DFT results

compound	system	method	remark	result
wurtzite Zn0.67Mg0.33O with Sn on 4.17% of the cation sites and compensating vacancies on 4.17% of the cation sites	stress-free, one quasi-random Zn28Mg16Sn2O48 cell, single domain	r²SCAN+rVV10	-	clamped-ion elastic stiffness constant c33 268 GPa
elementary step CC(O)CHC(CF3)O* + * → CHC(CF3)O* + CCO* on Ru(0001)	-	harmonic transition-state theory on r²SCAN+rVV10//rev-vdW-DF2	the same calculation in rev-vdW-DF2 missed its lab check on barriers	log10 of the forward rate coefficient in s⁻¹ at 200 °C 7.4; log10 of the forward rate coefficient in s⁻¹ at 300 °C 8.7; log10 of the forward rate coefficient in s⁻¹ at 400 °C 9.5; log10 of the reverse rate constant in s⁻¹ at 300 °C, per site at unit coverages 3.4
Ta-terminated rock-salt TaN(111) / CsCl-type NiAl(110) junction	listed bottom to top, common cell with 11:8 surface unit cells, peak strain 1.8%, successive crystals' close-packed directions rotated 8°	r2SCAN	an idealized interface	interlayer spacing (between the lower TaN and the upper NiAl) 2.28 Å; minimum distance between N in the bottom TaN layer and Al in the top NiAl layer 3.58 Å; minimum distance between N in the bottom TaN layer and Ni in the top NiAl layer 3.40 Å; minimum distance between Ta in the bottom TaN layer and Al in the top NiAl layer 2.63 Å; minimum distance between Ta in the bottom TaN layer and Ni in the top NiAl layer 2.47 Å
amorphous gallium zinc oxide with an atomic Ga:Zn ratio of 2:1	Zn atom (bonded to 4 O at 1.91 to 2.04 Å), defect-free, melt-quenched sample 2	HSE06 on r²SCAN geometries	such values missed their lab check; a learned potential made the glass	electric quadrupole interaction constant C_Q(⁶⁷Zn) 24.9 MHz
dissociation of NHCl2 into NHCl and Cl in the gas phase	-	r²SCAN-D4//ωB97X-D3(BJ)	not checked against measurements	D_0 1.87 eV
wurtzite-type AlN with boron substituted on 16.7% of the cation sites	(0001) film, -1% biaxial strain, one Al40B8N48 SQS	HSE06 on r²SCAN+rVV10 geometries	this method missed its lab check	computed E_g (counting any defect levels) 5.91 eV
gas-phase reaction C6H5NH2 + SiH(OSiH3)3 → H2 + Si(OSiH3)3(NHC6H5)	second reactant: a molecular model of a hydride; surface modeled: silica	ωB97X-D3(BJ)	-	activation entropy ΔS‡ at 298 K and 1 bar for the singlet pathway from isolated reactants -215.6 J/(mol K); vibrational zero-point component of Δ‡H on the singlet PES referenced to the separated reactants -4.2 kJ mol⁻¹
non-crystalline InGaZnO4 formed by cooling at 270 kelvin per picosecond	In atom (bonded to 6 O; 2.67 Å from the defect) at an O vacancy holding two H (charge 0; as two H on metals; the missing O was bonded to 2 In, 1 Ga and 1 Zn; nearest metals Ga at 1.8 Å, In at 2.2 Å, In at 2.3 Å, Zn at 2.3 Å and In at 3.6 Å)	r2SCAN	not checked against measurements; a learned potential made the glass; with the core hole its sign may differ	initial-state In 1s core-level shift (CLS) from the mean In binding energy in the defect-free film 0.05 eV; initial-state chemical shift of the In 1s XPS binding energy from the same atom's defect-free value 0.06 eV
isolated system of one neutral titanium atom and one neutral selenium atom	projectile: Ti, target: Se at rest, energy: lab frame, scattering: classical, potential: repulsive part, state: lowest found	scalar-relativistic r²SCAN	not checked against measurements	nuclear stopping cross-section ε_n at an incident energy of 161 eV 294 eV Å²; nuclear stopping cross-section ε_n at an incident energy of 482 eV 535 eV Å²; nuclear stopping cross-section ε_n at an incident energy of 1606 eV 887 eV Å²; nuclear stopping cross-section ε_n at an incident energy of 4818 eV 1330 eV Å²
MoOBr3* → MoBr3* + O* on Mo(110) precovered with 8.0 O/nm²	in-plane cell area 1.12 nm²	harmonic transition-state theory on r²SCAN+rVV10//rev-vdW-DF2	the same calculation in rev-vdW-DF2 missed its lab check on clean surfaces' barriers; the layer rearranges into a higher form than its reference, and a lower one may exist; the barrier may be far too high, as the top wasn't joined to the reactant; no saddle, as the path falls straight to the products; may be too fast, as any rise to the separated fragments isn't counted	log10 of the forward rate coefficient in s⁻¹ at 200 °C 6.4; log10 of the forward rate coefficient in s⁻¹ at 300 °C 7.4; log10 of the forward rate coefficient in s⁻¹ at 400 °C 8.1
gas-phase DEA pathway of MoCl2(NH2) with MoCl2⁻ as the ionic fragment and NH2 as the neutral fragment	-	r²SCAN-D4//ωB97X-D3(BJ)	not checked against measurements	minimum energy thermochemically required for the reaction at 0 K 1.24 eV
β-Si3N4(0001) surface with 6.0 NH2 and 6.0 NH groups per nm²	F atom (bonded to Hf; one of 2 alike) of intact adsorbed HfF4, adsorbate coverage of 0.67 per nm²	HSE06 ΔSCF on r²SCAN+rVV10 geometries	not checked against measurements	F 1s binding energy shift relative to F bonded to Hf in gas-phase HfF4 -3.01 eV
surface-bound N(CH3)2 on the mixed Al/Ir-terminated (110) plane of IrAl	in-plane cell area 1.02 nm²	rev-vdW-DF2	not checked against measurements; the surface itself rearranges; a forced packing, past saturation	adlayer formation energy per adsorbate at 6.8 nm⁻², from CH4(g), NH3(g) and H2(g) 2.48 eV; adlayer formation energy per adsorbate at 7.8 nm⁻², from CH4(g), NH3(g) and H2(g) 3.11 eV
a-Al2O3 (7.2 OH/nm²)	reaction [C5H7O2]* + Mo(NMe2)4 → NMe2* + [C5H7O2]Mo(NMe2)3* (Mo(NMe2)4 = tetrakis(dimethylamido)molybdenum) at a full inhibitor layer of acetylacetone (enol) (bound by Hacac + OH* → C5H7O2* + H2O; 3.6 per nm²), A = 1.11 nm² per cell	rev-vdW-DF2//r²SCAN+rVV10	not checked against measurements; a higher saddle may lie on the way; from a constrained structure, not a true saddle; one patch of a glass that a learned potential made; the slab has a lower form	apparent barrier (transition state vs. separated reactants) 1.60 eV; activation energy E_a referenced to the adsorbed state 2.18 eV
neutral complex [Ta(O2)2(OH)(H2O)3] in water	dodecahedral, singlet, ligand bound by 4 O; ligand, in any protonation state: peroxide	ωB97M-V/SMD//B3LYP-D4 with 12 explicit outer waters	-	intrinsic atomic orbital charge summed over the explicit outer waters 0.15 e
hydroxylated monoclinic HfO2(-111), with 2.3 terminal OH and 2.3 bridging OH per nm²	O atom (bonded to H and C; donating an H bond to O) of intact adsorbed acetic acid, coverage 0.76 per nm²	PBEsol ΔSCF on r²SCAN+rVV10 geometries	not checked against measurements; at best metastable, as a reacted form is lower	binding-energy shift ΔE_b of the O 1s photoemission peak, taking O attached to both H and C in gas-phase AcOH as zero -1.92 eV